{"compound": "otherwise Cl-passivated Si(001)-(2 × 1) surface", "system": "reaction F* + H* → HF(g) (recombinative desorption) at the two atoms of one dimer (Si-F and Si-H), 2.36 nm² supercell", "method": "transition-state theory on rev-vdW-DF2//r2SCAN+rVV10", "remark": "r2SCAN+rVV10 missed its lab check on barriers; the products lie above the transition state; the saddle may be that of another motion", "log10 of the first-order rate constant for barrier crossing in 1/s at 400 °C": -5.3, "log10 of the first-order rate constant for barrier crossing in 1/s at 600 °C": -0.8, "log10 of the first-order rate constant for barrier crossing in 1/s at 800 °C": 2.1, "log10 of the first-order rate constant for barrier crossing in 1/s at 1000 °C": 4.0}
{"compound": "H-passivated InN(0001), except at the reaction site", "system": "reaction CH3* + H* → CH2* + H2(g) (elimination from an adsorbed fragment; the group's H leaves with the other site's H) at two neighbouring top atoms (In-CH3 and In-H), H adatoms at 0.75 per surface atom, 1.30 nm² cell", "method": "transition-state theory on r2SCAN+rVV10", "remark": "not checked against measurements", "log k (base 10, s⁻¹), 400 °C": -4.0, "log k (base 10, s⁻¹), 550 °C": -1.2, "log k (base 10, s⁻¹), 700 °C": 0.7}
{"compound": "(2×1)-reconstructed Si0.5Ge0.5(100) surface with each dimer atom terminated by one hydrogen atom", "system": "etch step (*Si)GeF3 + HF(g) + H2O(g) → *SiH + GeF4(g) + H2O(g) (HF breaking the last Ge-Si back bond, with H2O as the proton's relay; once the site has reacted with 2 HF), Ge center with bond distances of 1.73, 1.75 and 1.75 Å to F and 2.39 Å to Si before reaction, 2.39 Å bond cleaved, 1.22 nm² simulation cell", "method": "transition-state theory on r2SCAN+rVV10", "remark": "this method missed its lab check on barriers; a lower path may exist; one random arrangement of the alloy", "log10 of the forward rate constant (s⁻¹) at 25 °C, starting from the adsorbed reactant": -25.4, "log10 of the forward rate constant (s⁻¹) at 250 °C, starting from the adsorbed reactant": -9.9, "log10 of the forward rate constant (s⁻¹) at 600 °C, starting from the adsorbed reactant": -1.7}
{"compound": "six-coordinate site of α-AlF3(01-12)", "system": "ligand transfer F* + AlH(CH3)2 → H* + AlF(CH3)2, which hands H to a top Al atom (originally bonded to 6 F), 1.92 nm² surface cell", "method": "transition-state theory on rev-vdW-DF2//r2SCAN+rVV10", "remark": "r2SCAN+rVV10 missed its lab check on barriers; a higher saddle may lie on the way; a lower path may exist; the products lie above the transition state", "log10 of the first-order rate constant for the step from the initial state, in s⁻¹, at 150 °C": 1.3, "log10 of the first-order rate constant for the step from the initial state, in s⁻¹, at 250 °C": 3.6, "log10 of the first-order rate constant for the step from the initial state, in s⁻¹, at 350 °C": 5.2}
{"compound": "bare Al(111) facet", "system": "reaction OMe* + H* → MeOH (ligand's removal by adsorbed hydrogen; following MeOH → OMe* + H*), 1.10 nm² surface cell", "method": "transition-state theory on r2SCAN+rVV10", "remark": "not checked against measurements", "log k (base 10, s⁻¹), 100 °C": -1.5, "log k (base 10, s⁻¹), 200 °C": 1.7, "log k (base 10, s⁻¹), 300 °C": 3.8, "log k (base 10, s⁻¹), 400 °C": 5.3}
{"compound": "hydroxylated wurtzite ZnO(0001), OH_br density = 5.6 nm⁻² (br = bridging)", "system": "reaction O-ZnMe* + H2O → O-Zn(OH)* + CH4 (co-reactant's ligand exchange; following O-H* + ZnMe2 → O-ZnMe* + CH4; the grafted Zn is bonded to one O and one OH of the surface), 1.08 nm² surface cell", "method": "transition-state theory on RPBE//r2SCAN+rVV10", "remark": "r2SCAN+rVV10 missed its lab check on barriers; a lower path may exist; the barrier may be largely the molecule's release from another site; the polar slab has an unscreened field", "base-10 logarithm of the rate constant (s⁻¹) at 400 °C, with the adsorbed state as the initial state": 3.0}
{"compound": "α-cristobalite SiO2(101) with 4.9 single silanols per nm²", "system": "reaction O-Fe(iPr-amd)* + NH3 → O-Fe(NH2)* + HiPr-amd (co-reactant's ligand exchange; following O-H* + Fe(iPr-amd)2 → O-Fe(iPr-amd)* + HiPr-amd; the grafted Fe is bonded to one O and one OH of the surface; iPr-amd = N,N'-diisopropylacetamidinato), 1.63 nm² cell", "method": "transition-state theory on HSE06-D3(BJ)//r2SCAN+rVV10", "remark": "r2SCAN+rVV10 missed its lab check on barriers; the products lie above the transition state", "base-10 logarithm of the rate constant (s⁻¹) at 400 °C, with the adsorbed state as the initial state": 6.7}
{"compound": "bixbyite-structure Y2O3(111) surface hydroxylated with 3.1 bridge-bonded OH per nm²", "system": "reaction O-H* + TiCl4 → O-TiCl3* + HCl (first ligand exchange), 1.94 nm² surface cell", "method": "transition-state theory on HSE06-D3(BJ)//r2SCAN+rVV10", "remark": "r2SCAN+rVV10 missed its lab check on barriers; a lower path may exist; the products lie above the transition state", "base-10 logarithm of the rate constant (s⁻¹) at 100 °C, with the adsorbed state as the initial state": 3.2, "base-10 logarithm of the rate constant (s⁻¹) at 200 °C, with the adsorbed state as the initial state": 5.2, "base-10 logarithm of the rate constant (s⁻¹) at 300 °C, with the adsorbed state as the initial state": 6.5, "base-10 logarithm of the rate constant (s⁻¹) at 400 °C, with the adsorbed state as the initial state": 7.4}
{"compound": "otherwise clean GaAs(110) under +3.0% in-plane strain", "system": "reaction H* + H* → H2(g) (recombinative desorption) at two bonded surface atoms (Ga-H and As-H), 1.44 nm² surface cell", "method": "transition-state theory on rev-vdW-DF2//r2SCAN+rVV10", "remark": "r2SCAN+rVV10 missed its lab check on barriers; a higher saddle may lie on the way", "log k (base 10, s⁻¹), 400 °C": 3.8, "log k (base 10, s⁻¹), 550 °C": 5.5, "log k (base 10, s⁻¹), 700 °C": 6.7}
{"compound": "(0001) surface of β-Si3N4 terminated by NH2 (6.0 nm⁻²) and NH (6.0 nm⁻²)", "system": "etch step (*N)2(*NH)Si(SH) + HF(g) + H2O(g) → (*N)2(*NH)SiF + H2O(g) + H2S(g) (HF replacing SH, with H2O as the proton's relay), 1.50 nm² surface cell", "method": "transition-state theory on r2SCAN+rVV10", "remark": "this method missed its lab check on barriers; a barrierless path may exist; a higher saddle may lie on the way", "log10 of the forward rate constant (s⁻¹) at 25 °C, starting from the adsorbed reactant": -20.7, "log10 of the forward rate constant (s⁻¹) at 250 °C, starting from the adsorbed reactant": -6.1, "log10 of the forward rate constant (s⁻¹) at 600 °C, starting from the adsorbed reactant": 1.6}
{"compound": "(-111) surface of monoclinic HfO2, hydroxylated with 2.3 terminal and 2.3 bridging OH plus 2.3 H2O per nm²", "system": "reaction O-H* + Hf(NEtMe)4 → O-Hf(NEtMe)3* + HNEtMe (first ligand exchange), 1.31 nm² supercell", "method": "transition-state theory on rev-vdW-DF2//r2SCAN+rVV10", "remark": "r2SCAN+rVV10 missed its lab check on barriers; other bonds change too; the products lie above the transition state", "log_10 k(100 °C) for barrier crossing by the adsorbed reactant (k in s⁻¹)": 11.9, "log_10 k(200 °C) for barrier crossing by the adsorbed reactant (k in s⁻¹)": 12.0, "log_10 k(300 °C) for barrier crossing by the adsorbed reactant (k in s⁻¹)": 12.1, "log_10 k(400 °C) for barrier crossing by the adsorbed reactant (k in s⁻¹)": 12.2}
{"compound": "hydroxylated hexagonal La2O3(0001) at a coverage of 10.0 OH per nm²", "system": "reaction OH* + N2H4 → NHNH2* + H2O (surface group's replacement), 1.20 nm² surface cell", "method": "transition-state theory on r2SCAN+rVV10", "remark": "not checked against measurements; the barrier may be largely the molecule's release from another site; the products lie above the transition state; the saddle may be that of another motion", "base-10 logarithm of the rate constant (s⁻¹) at 300 °C, with the adsorbed state as the initial state": 2.9, "base-10 logarithm of the rate constant (s⁻¹) at 400 °C, with the adsorbed state as the initial state": 4.3}
{"compound": "otherwise clean GaSb(110) surface", "system": "reaction C2H5* → H* + C2H4(g) (β-hydride elimination; the group's β H atom goes to a surface Sb atom that is three or more bonds from its site) at two bonded surface atoms (Ga-C2H5 and bare Sb), 1.58 nm² surface cell", "method": "transition-state theory on RPBE//r2SCAN+rVV10", "remark": "not checked against measurements", "log k (base 10, s⁻¹), 400 °C": -1.1, "log k (base 10, s⁻¹), 550 °C": 1.4, "log k (base 10, s⁻¹), 700 °C": 3.2}
{"compound": "GaN(0001), with three F for every four top Ga atoms", "system": "ligand transfer F* + SiCl2(CH3)2 → Cl* + SiFCl(CH3)2, which hands Cl to a top Ga atom (originally bonded to 3 N and 3 F), 1.40 nm² cell", "method": "transition-state theory on HSE06-D3(BJ)//r2SCAN+rVV10", "remark": "r2SCAN+rVV10 missed its lab check on barriers; a higher saddle may lie on the way; other bonds change too; the polar slab has an unscreened field; the products lie above the transition state", "base-10 logarithm of the forward rate constant in s⁻¹ at 150 °C, with the adsorbed state as the initial state": 5.0, "base-10 logarithm of the forward rate constant in s⁻¹ at 250 °C, with the adsorbed state as the initial state": 6.5, "base-10 logarithm of the forward rate constant in s⁻¹ at 350 °C, with the adsorbed state as the initial state": 7.5}
{"compound": "3C-SiC(001)-2×1, otherwise covered with H", "system": "reaction SiH3* + H* → SiH2* + H2(g) (elimination from an adsorbed fragment; the group's H leaves with the other site's H) at the two atoms of one dimer (Si-SiH3 and Si-H), 1.52 nm² surface cell", "method": "transition-state theory on rev-vdW-DF2//r2SCAN+rVV10", "remark": "not checked against measurements", "log k (base 10, s⁻¹), 1100 °C": 3.8, "log k (base 10, s⁻¹), 1350 °C": 5.3, "log k (base 10, s⁻¹), 1600 °C": 6.4}
{"compound": "(110)-oriented ZnF2 surface", "system": "ligand transfer F* + B(CH3)3 → CH3* + BF(CH3)2, which hands CH3 to a top Zn atom (originally bonded to 5 F), 1.65 nm² surface cell", "method": "transition-state theory on ωB97M-V//r2SCAN+rVV10", "remark": "r2SCAN+rVV10 missed its lab check on barriers; the products lie above the transition state", "base-10 logarithm of the forward rate constant in s⁻¹ at 150 °C, with the adsorbed state as the initial state": -0.3, "base-10 logarithm of the forward rate constant in s⁻¹ at 250 °C, with the adsorbed state as the initial state": 2.1, "base-10 logarithm of the forward rate constant in s⁻¹ at 350 °C, with the adsorbed state as the initial state": 3.8}
{"compound": "one-layer MoS2", "system": "etch step O3(g) → O (on 1 S) + O2 (near the surface, with no covalent bond to it) (O3 breaking its O-O bond), 1.40 nm² surface cell", "method": "transition-state theory on HSE06-D3(BJ)//r2SCAN+rVV10", "remark": "not checked against measurements; a spin crossing wasn't calculated; its electronic state is in doubt", "base-10 logarithm of the forward rate constant in s⁻¹ at 25 °C, with the adsorbed state as the initial state": -1.5}
{"compound": "Cl-terminated Ge(001)-(2×1) except at the reaction site", "system": "reaction F* + H* → HF(g) (recombinative desorption) at the two atoms of one dimer (Ge-F and Ge-H), 2.56 nm² surface cell", "method": "transition-state theory on HSE06-D3(BJ)//r2SCAN+rVV10", "remark": "r2SCAN+rVV10 missed its lab check on barriers", "log k (base 10, s⁻¹), 300 °C": -1.9, "log k (base 10, s⁻¹), 400 °C": 0.4, "log k (base 10, s⁻¹), 500 °C": 2.0}
{"compound": "GaP(110) surface without adsorbates", "system": "reaction Mg(C5H5)2(g) → MgC5H5* + C5H5* (dissociative adsorption; MgC5H5 goes to the P atom and C5H5 to the Ga atom) at two bonded surface atoms (bare Ga and bare P), 1.25 nm² surface cell", "method": "transition-state theory on ωB97M-V//r2SCAN+rVV10", "remark": "r2SCAN+rVV10 missed its lab check on barriers", "base-10 logarithm of the rate constant (s⁻¹) at 400 °C, with the adsorbed state as the initial state": 3.1, "base-10 logarithm of the rate constant (s⁻¹) at 550 °C, with the adsorbed state as the initial state": 4.9, "base-10 logarithm of the rate constant (s⁻¹) at 700 °C, with the adsorbed state as the initial state": 6.1}
{"compound": "hydroxylated α-Al2O3(0001), with 15.3 bridging OH per nm²", "system": "reaction O-H* + (O)2SiH2* → (O)3SiH* + H2 (later ligand exchange; following O-H* + SiH2Cl2 → O-SiH2Cl* + HCl and then O-H* + O-SiH2Cl* → (O)2SiH2* + HCl; the grafted Si is bonded to two O of the surface), 1.37 nm² cell", "method": "transition-state theory on rev-vdW-DF2//r2SCAN+rVV10", "remark": "r2SCAN+rVV10 missed its lab check on barriers", "log10 of the first-order rate constant for barrier crossing in 1/s at 100 °C": -2.3, "log10 of the first-order rate constant for barrier crossing in 1/s at 200 °C": 0.8, "log10 of the first-order rate constant for barrier crossing in 1/s at 300 °C": 2.9, "log10 of the first-order rate constant for barrier crossing in 1/s at 400 °C": 4.3}
{"compound": "bare Pt(111) facet", "system": "reaction N2H4 → NHNH2* + H* (dissociative adsorption), 1.07 nm² surface cell", "method": "transition-state theory on rev-vdW-DF2//r2SCAN+rVV10", "remark": "r2SCAN+rVV10 missed its lab check on barriers; its electronic state is in doubt", "base-10 logarithm of the rate constant (s⁻¹) at 100 °C, with the adsorbed state as the initial state": 2.5, "base-10 logarithm of the rate constant (s⁻¹) at 200 °C, with the adsorbed state as the initial state": 4.5, "base-10 logarithm of the rate constant (s⁻¹) at 300 °C, with the adsorbed state as the initial state": 5.7, "base-10 logarithm of the rate constant (s⁻¹) at 400 °C, with the adsorbed state as the initial state": 6.6}
{"compound": "bare (110)-oriented rutile SnO2 surface", "system": "etch step Br2(g) → Br (on 1 O) + Br (on 1 Sn) (Br2 breaking its Br-Br bond), 1.29 nm² surface cell", "method": "transition-state theory on RPBE//r2SCAN+rVV10", "remark": "not checked against measurements; may be too low, as electrons may enter the slab's coarsely sampled conduction band; sensitive to the slab's thickness", "log10 of the forward rate constant (s⁻¹) at 25 °C, starting from the adsorbed reactant": 2.5, "log10 of the forward rate constant (s⁻¹) at 250 °C, starting from the adsorbed reactant": 6.7}
{"compound": "otherwise H-passivated AlN(0001) slab with the 2×2 N-adatom structure", "system": "reaction SiH3* + H* → SiH4(g) (recombinative desorption) at an adatom and the nearest rest atom (N-SiH3 and Al-H), 1.00 nm² surface cell", "method": "transition-state theory on ωB97M-V//r2SCAN+rVV10", "remark": "r2SCAN+rVV10 missed its lab check on barriers; the products lie above the transition state", "log k (base 10, s⁻¹), 1100 °C": 1.5, "log k (base 10, s⁻¹), 1350 °C": 3.2, "log k (base 10, s⁻¹), 1600 °C": 4.5}
{"compound": "clean Si(001)-(2×1) under +1.5% biaxial strain", "system": "reaction Pb (adatom) + Si (top layer) → Pb (top layer) + Si (adatom) (an adatom's exchange into the top layer), 2.44 nm² surface cell", "method": "transition-state theory on RPBE//r2SCAN+rVV10", "remark": "not checked against measurements; a bare dimer is flat rather than buckled in some state; a structure isn't fully relaxed; its electronic state is in doubt; on this stretched face a flat dimer may be lower", "log k (base 10, s⁻¹), 400 °C": 0.0, "log k (base 10, s⁻¹), 600 °C": 3.0, "log k (base 10, s⁻¹), 800 °C": 4.9, "log k (base 10, s⁻¹), 1000 °C": 6.3}